gas-phase ion-pair formation e⁻ + CH3CO → CMe⁺ + O⁻ + e⁻, parent molecule: acetyl radical
functional: B2GP-PLYP-D3(BJ)//ωB97X-D3(BJ)
remark: not checked against measurements
thermochemical threshold at 0 K: 14.94 eV

NO adsorbed on CoSi(100) exposing both Co and Si atoms
functional: rev-vdW-DF2
change in zero-point energy upon adsorption: 0.08 eV
sum of net atomic Bader charges over the adsorbate: -0.29 e
work function shift on adsorption at 1 adsorbate per 1.17 nm²: 0.02 eV
highest-frequency harmonic mode of the adsorbate: 1806 1/cm

amorphous InGaZnO4 of low density (5.53 g/cm³), H atom (neighbours Zn at 1.64 Å (which has 1 O), Ga at 1.70 Å (3 O); nearest O at 2.54 and 2.77 Å) at an O vacancy holding one H (charge -1; as H on metal; the missing O was bonded to 1 Ga and 2 Zn; nearest metals Zn at 1.8 Å, Zn at 2.5 Å, Ga at 2.7 Å, Zn at 3.4 Å and Ga at 3.8 Å)
functional: LAK on r2SCAN geometries
remark: such values missed their lab check, which had only other elements; a learned potential made the glass; metals trap two of the electrons, and in HSE06 such forms are almost never as stable as charge +1
nuclear quadrupole coupling constant C_Q of ²H: 0.059 MHz
electric-field-gradient (EFG) asymmetry η: 0.70

O diffusion along the coincidence interface of Mo(110) with Ta-terminated WC-type TaN(0001), matched at 15:14 surface cells, rotated by 0.4°, TaN strained by 1.4% and -0.7%
functional: r²SCAN
remark: this method missed its lab check; an idealized interface
activation energy for diffusion along [1̄11] (including any defect formation energy): 2.21 eV
activation energy for diffusion along [11̄2] (including any defect formation energy): 1.76 eV

ligand substitution in aqueous medium ([Ti(OH)₄(H₂O)₂] + C₄H₆O₆ ⇄ [Ti(C₄H₄O₆)(OH)₂(H₂O)₂] + 2 H₂O), ligand, in any protonation state: L-tartrate
functional: ωB97M-V/C-PCM//B3LYP-D4 with no outer waters
remark: not checked against measurements, and ωB97M-V/SMD's mean absolute error on binding constants is 8.1 log units
log Keq at 25 °C: 10.1

N on O's site in amorphous In-Ga oxide (In:Ga = 1:1), at an O site originally bonded to Ga at 1.85 Å, Ga at 1.88 Å, Ga at 2.04 Å
functional: HSE06 (relaxed in HSE06)
remark: a learned potential made the glass; not checked against measurements, and a related check on crystals missed; the RPA puts such levels lower in energy; one site in one model
(1+/1-) level's depth below the conduction band minimum: 0.49 eV

Pt(111) with a terrace Cl coverage of 0.9 nm⁻², etch step *PtCl2 + *Cl → PtCl3(g) (the Pt is an adatom, and takes Cl from the terrace), 1.07 nm² cell
functional: r2SCAN+rVV10
remark: not checked against measurements; a higher saddle may lie on the way; its electronic state is in doubt
activation energy: 0.65 eV
reverse activation energy from the adsorbed products: 0.53 eV

HfO₂, tetragonal, S.G. P42/nmc, N on 3.12% of anion sites, compensating O vacancies on 1.56% of O sites, clamped to the polar phase's (001) plane at +2% biaxial strain, in its own lowest orientation, Hf32O61N2 cell
functional: r2SCAN+rVV10
remark: the tetragonal cell is distorted, and is tetragonal only on average
effective coordination number around Hf: 6.2
mean interatomic distance from Hf to its bonded neighbors: 2.126 angstrom
effective coordination number around O: 3.2
mean interatomic distance from O to its bonded neighbors: 2.128 angstrom
effective coordination number around N: 3.6
mean interatomic distance from N to its bonded neighbors: 2.140 angstrom

bcc Mo(110) / one sheet of graphene / bcc W(110) junction, listed from the bottom up, matched at 8:11:8 surface cells, strained by up to 2.3%, each crystal's close-packed rows turned from the last one's by 11° then 11°, taking the sheet's zigzag rows
functional: PBEsol + Landauer transport
remark: the same calculation in r2SCAN missed its lab check on sharp joins of pure metals; an idealized interface; a layer is distorted or partly rebuilt
area-normalized resistance: 2.02 fΩ m²
average probability that an electron coming from the lower Mo is reflected: 72.0 %
⟨R⟩ for electrons impinging from the top W lead: 63.1 %
conductance per area from the Landauer formula: 0.3341 ×10¹⁵ S/m²

amorphous gallium-zinc oxide (1:2 Ga:Zn), O atom (neighbours Ga at 1.85 Å (which has 4 O), Zn at 1.94 Å (4 O), Zn at 2.08 Å (4 O), Zn at 2.24 Å (4 O); 2.65 Å from the defect) at interstitial H (charge -1; as H on metal; nearest metals Zn at 1.6 Å, Zn at 1.7 Å, Zn at 2.9 Å, Ga at 3.0 Å and Zn at 3.2 Å)
functional: LAK ΔSCF on r2SCAN geometries
remark: not checked against measurements; a learned potential made the glass; usually not the lowest form at this charge; without the cell's charged background, about 0.2 eV higher per unit of positive charge
core-electron binding energy shift ΔCEBE of O 1s from the O mean in the defect-free film: -0.04 eV

reaction WF(OH)(g) + e⁻ → WF⁺(g) + OH⁻(g) + e⁻
functional: B2GP-PLYP-D3(BJ)//ωB97X-D3(BJ)
remark: not checked against measurements; a ground state's spin is unsure
thermochemical threshold at 0 K: 11.78 eV

c-In₂O₃, Oᵢ, net spin 1 μB at charge -1 and 0 μB at charge -2
functional: DD-r2SCAN
remark: one charge is never the lowest (negative U)
offset ΔQ of the potential energy curve minima for charge states -1 and -2: 3.55 amu^½ Å
maximum atomic displacement between charge states -1 and -2: 0.23 angstrom

pair of neutral Be and Rh atoms in vacuum, lowest electronic state found, classical scattering by the repulsive part of the potential, by centre-of-mass energy
functional: scalar-relativistic MP2
remark: not checked against measurements
momentum-transfer cross section at 100 eV: 2.13 Å²
momentum-transfer cross section at 300 eV: 1.19 Å²
momentum-transfer cross section at 1000 eV: 0.537 Å²
momentum-transfer cross section at 3000 eV: 0.226 Å²

hydroxylated α-Al2O3(0001), with 15.3 bridging OH per nm², after adsorbing 5.8 HCl per nm², reaction HCl(g) → HCl(surface, split or whole), 1.37 nm² cell
functional: RPA@PBEsol//r2SCAN+rVV10
remark: not checked against measurements
mean ΔE_rxn from zero up to this coverage: -0.43 eV

Mo (110), bare, reaction RuCp2 → Ru(C5H5)* + C5H5* (RuCp2 = bis(cyclopentadienyl)ruthenium), 1.12 nm² cell
functional: r2SCAN+rVV10
remark: crowded by its periodic images
smallest of the 5 scissile ruthenium–carbon bond distances at the transition state: 2.60 angstrom
longest of the 5 scissile Ru–C bond lengths in the TS geometry: 4.99 angstrom
lower bound on ν_imag of the transition state: 53 1/cm

dehydrated amorphous SiO₂ with strained, exposed Si sites and 1.4 free OH/nm², surface Si atom (bonded to 4 O, and to S of the adsorbate; 1.5 Å below the adsorbate-free surface's top heavy atom) beside intact adsorbed HexSH, coverage 0.69 per nm²
functional: PBEsol ΔSCF on r2SCAN+rVV10 geometries
remark: its lab check passed, but had no case like this; one small patch, and a learned potential made the glass; the surface is metastable, as it has a lower form
Si 2p3/2 core-level binding energy (CLBE, from the surface's pre-adsorption vacuum level, aligned to one measured peak): 108.95 eV
Si 2p3/2 BE shift from the substrate signal: 0.37 eV

abstraction reaction RhCl₃ + CH₃ → RhCl₂ + CH₃Cl in the gas phase
functional: ωB97M-V//ωB97X-D3(BJ)
Eckart tunneling factor at the highest transition state (100 °C, doublet path): 1
Eckart tunneling factor at the highest transition state (200 °C, doublet path): 1
Eckart tunneling factor at the highest transition state (300 °C, doublet path): 1
Eckart tunneling factor at the highest transition state (400 °C, doublet path): 1

amorphous In-Ga-Zn oxide (In:Ga:Zn = 3:1:2), In atom (neighbours O at 2.09, 2.09, 2.10 and 2.19 Å; nearest metal In at 2.98 Å; 2.17 Å from the defect) at an O vacancy (charge +1; the missing O was bonded to 3 In and 1 Ga; nearest metals In at 2.0 Å, In at 2.2 Å, In at 2.3 Å, Ga at 2.9 Å and Zn at 3.2 Å)
functional: HSE06 on r2SCAN geometries
remark: not checked against measurements; a learned potential made the glass; this method's Ga and In couplings were 30 to 70% too small in two measured radicals; the isotropic part lacks core polarization; this form is never the stable one in HSE06
isotropic hyperfine constant A_iso of ¹¹⁵In: 1045 MHz
smallest-magnitude principal value of the ¹¹⁵In hyperfine tensor: 983 MHz
principal value of A(¹¹⁵In) with the second-largest magnitude: 986 MHz
¹¹⁵In hyperfine coupling tensor principal component (largest in magnitude): 1167 MHz

β-Si3N4 in P63/m, Y on Si's site, charge 0, spin 1/2, about Cs symmetry, nucleus: Si with 4 N at 1.73 to 1.75 Å, 3.32 Å from the atom with the most spin, mean of 4 alike
functional: HSE06
remark: the isotropic part lacks core polarization
²⁹Si principal hyperfine coupling constant (smallest in magnitude): 3.23 MHz
intermediate-magnitude principal value of the ²⁹Si hyperfine tensor: 4.67 MHz
silicon-29 hyperfine interaction along the principal axis of strongest coupling: 4.85 MHz

gas-phase ligand-exchange reaction AlH(CH₃)₂ + Zn(C₂H₅)₂ → AlH(C₂H₅)(CH₃) + Zn(C₂H₅)(CH₃)
functional: ωB97M-V//ωB97X-D3(BJ)
remark: not checked against measurements
enthalpy of reaction at 298 K: -3.3 kJ mol⁻¹
ΔG_rxn (100 °C, 1 bar): -6.9 kJ mol⁻¹
ΔG_rxn (200 °C, 1 bar): -8.0 kJ mol⁻¹
ΔG_rxn (300 °C, 1 bar): -9.1 kJ mol⁻¹
ΔG_rxn (400 °C, 1 bar): -10.2 kJ mol⁻¹

gas-phase dissociation InH2Et → InHEt + H
functional: ωB97M-V//ωB97X-D3(BJ)
remark: not checked against measurements
bond dissociation energy at 0 K: 3.04 eV

gas-phase dissociation Ni(CO)(CNMe) → Ni(CNMe) + CO, CNMe: methyl isocyanide
functional: CCSD(T)//ωB97X-D3(BJ)
remark: not checked against measurements; some of this molecule's thresholds have a large triples correction
bond dissociation energy at 0 K: 2.16 eV

4H-SiC, diffusion of Si-site As via Si vacancies, path: the lowest for long-range travel within one plane, charge -2
functional: r²SCAN
remark: a rival form or path lies close; the supercell may bias an open shell's anisotropy; not checked against measurements
migration energy Em at ΔV/V0 = -1.5% (hydrostatic): 2.909 eV
migration energy Em at ΔV/V0 = +1.5% (hydrostatic): 2.980 eV
hopping barrier for (001) biaxial strain of -2%: 3.007 eV
hopping barrier for (001) biaxial strain of +2%: 2.912 eV
activation energy for migration in the most favorable orientation, uniaxially stressed along [100] to -1% strain: 2.916 eV
activation energy for migration in the most favorable orientation, uniaxially stressed along [100] to +1% strain: 2.928 eV

reaction SeO₂(OH)₂(g) + e⁻ → SeO₂(OH)⁺(g) + OH⁻(g) + e⁻
functional: ωB97M-V//ωB97X-D3(BJ)
remark: not checked against measurements
thermochemical threshold at 0 K: 11.52 eV